{"compound": "BaZn2", "space_group": "Imma, orthorhombic", "method": "BLYP", "density of states N(E) averaged over approximately EF ± 0.4 eV [states/eV per atom]": 0.694}
{"compound": "ZrNi6Ge6", "space_group": "P-31m", "system": "Al substituting for Ge (site 2 of 3), 1 in 18", "method": "LDA", "density of states N(E) averaged over approximately EF ± 0.4 eV [states/eV per atom]": 0.646}
{"compound": "Sr2CaCu2", "space_group": "P4/mbm", "system": "Cd substituting for Ca, 1 in 6", "method": "N12", "density of states N(E) averaged over approximately EF ± 0.4 eV [states/eV per atom]": 0.644}
{"compound": "Pd5Cu4", "space_group": "I4/mmm, tetragonal", "system": "neutral vacancy on the palladium sublattice (next to 6 Cu and 6 Pd), 27 atoms/cell", "method": "r2SCAN", "density of states N(E) averaged over approximately EF ± 0.4 eV [states/eV per atom]": 0.838}
{"compound": "IrRh5Pt2Al8", "space_group": "Fmmm, orthorhombic", "method": "LDA", "density of states N(E) averaged over approximately EF ± 0.4 eV [states/eV per atom]": 0.309}
{"compound": "WZrSe3Te", "space_group": "P-3m1, trigonal", "system": "indium incorporated on the zirconium sublattice, dopant: In, 16.7%", "method": "r²SCAN+rVV10", "density of states N(E) averaged over approximately EF ± 0.4 eV [states/eV per atom]": 0.237}
{"compound": "YPd4Ga8", "space_group": "C2/m, monoclinic", "method": "rMS-RPBEl", "density of states N(E) averaged over approximately EF ± 0.4 eV [states/eV per atom]": 0.314}
{"compound": "discandium carbide (Sc2C)", "space_group": "P-3m1, trigonal", "system": "phosphorus incorporated on the carbon sublattice, sublattice concentration 1/9", "method": "HISS", "density of states N(E) averaged over approximately EF ± 0.4 eV [states/eV per atom]": 0.551}
{"compound": "Ca2Ni4ZnP3", "space_group": "P-4m2", "system": "neutral Ni vacancy (site 2 of 3), 30-atom cell", "method": "r2SCAN", "density of states N(E) averaged over approximately EF ± 0.4 eV [states/eV per atom]": 0.487}
{"compound": "Sc2ZrNi4Si4", "space_group": "Immm, orthorhombic", "system": "germanium incorporated on the silicon sublattice (9-fold site), dopant: Ge, 25%", "method": "PBEsol", "density of states N(E) averaged over approximately EF ± 0.4 eV [states/eV per atom]": 0.510}
{"compound": "HfZrIrNi", "space_group": "F-43m, cubic", "method": "HSE12s", "density of states N(E) averaged over approximately EF ± 0.4 eV [states/eV per atom]": 0.621}
{"compound": "XA-type Fe2CoSi", "system": "nickel incorporated on the cobalt sublattice, sublattice concentration 1/8", "method": "HSE03", "remark": "doubtful: the cells may be in different spin or electronic states, so their differences needn't come from the stated change", "density of states N(E) averaged over approximately EF ± 0.4 eV [states/eV per atom]": 0.334, "spin polarisation in the vicinity of the Fermi level [%]": -21.23, "total magnetic moment per cell [μ_B]": 49.97}